Calculated properties

DFT (PBEsol) predicts that ordered Sn<sub>0.5</sub>Si<sub>0.5</sub>O<sub>2</sub> (P2<sub>1</sub>, #4) (+1% biaxial strain in the (001) plane) has a longest distance from Si to its first shell of neighbours of 1.642 Å and a strain normal to the (001) plane of -0.529 %.
DFT (PBEsol) predicts that GeSi<sub>2</sub>O<sub>6</sub> (C222, #21) (-2.4% biaxial strain in the (001) plane) has a longest distance from Si to its first shell of neighbours of 1.617 Å and a strain normal to the (001) plane of 2.908 %.
DFT (PBE) gives orthorhombic tridymite (SiO<sub>2</sub>) (C222<sub>1</sub>, #20) (-1% uniaxial strain along [010]) a longest distance from Si to its first shell of neighbours of 1.626 Å and a mean transverse strain of 0.119 %.
DFT (PBEsol) predicts that MoW<sub>2</sub>Si<sub>6</sub> (C222, #21) (-1.5% uniaxial strain along [001]) has a longest distance from Si to its first shell of neighbours of 2.688 Å and a mean transverse strain of 0.420 %.
DFT (PBE) gives PbGe<sub>2</sub>SiO<sub>8</sub> (C2, #5) (+1% uniaxial strain along [100]) a longest distance from Si to its first shell of neighbours of 1.649 Å and a mean transverse strain of -0.183 %.
DFT (PBE) gives Ge3Si13 (Cm) (-1% uniaxial strain along [100]) a longest distance from Si to its first shell of neighbours of 2.424 Å and a mean transverse strain of 0.169 %.
DFT (PBE) gives ordered Ge<sub>0.25</sub>Si<sub>0.75</sub>O<sub>2</sub> (C2/m, #12) (+1.5% biaxial strain in the (100) plane) a longest distance from Si to its first shell of neighbours of 1.873 Å and a strain normal to the (100) plane of -1.335 %.
DFT (PBE) predicts that NiIrTi<sub>2</sub>Si<sub>2</sub> (P2<sub>1</sub>/m, #11) (+0.75% uniaxial strain along [001]) has a longest distance from Si to its first shell of neighbours of 2.693 Å and a mean transverse strain of -0.246 %.
DFT (r2SCAN) gives ZrNbRu2Si2 (Pm) (+1% biaxial strain in the (010) plane) a longest distance from Si to its first shell of neighbours of 2.790 Å and a strain normal to the (010) plane of -1.274 %.
DFT (PBEsol) gives NiPt<sub>3</sub>Ge<sub>2</sub>Si<sub>2</sub> (Pm, #6) (-2.4% uniaxial strain along [001]) a longest distance from Si to its first shell of neighbours of 2.843 Å and a mean transverse strain of 0.843 %.
DFT (PBE) predicts that ZrTi3Si4 (Pmm2) (at 5 GPa) has a longest distance from Si to its first shell of neighbours of 2.896 Å and a change in volume of -5.344 %.
DFT (r2SCAN) predicts that SnSi3O8 (C2/m) (-0.5% biaxial strain in the (100) plane) has a longest distance from Si to its first shell of neighbours of 1.878 Å and a strain normal to the (100) plane of 0.497 %.
DFT (PBEsol) predicts that ordered Sn<sub>0.2</sub>Si<sub>0.3</sub>Ge<sub>0.5</sub> (Cm, #8) (+1.2% biaxial strain in the (100) plane) has a longest distance from Si to its first shell of neighbours of 2.602 Å and a strain normal to the (100) plane of -0.662 %.
DFT (PBEsol) predicts that SnSi<sub>2</sub>O<sub>6</sub> (C2, #5) (-2% uniaxial strain along [001]) has a longest distance from Si to its first shell of neighbours of 1.639 Å and a mean transverse strain of 0.539 %.
DFT (PBE) predicts that Ta2VSi6 (C222) (-3% biaxial strain in the (001) plane) has a longest distance from Si to its first shell of neighbours of 2.757 Å and a strain normal to the (001) plane of 1.254 %.
DFT (PBEsol) predicts that Ir2PtNiSi4 (Pm) (-2% biaxial strain in the (001) plane) has a longest distance from Si to its first shell of neighbours of 2.735 Å and a strain normal to the (001) plane of 1.870 %.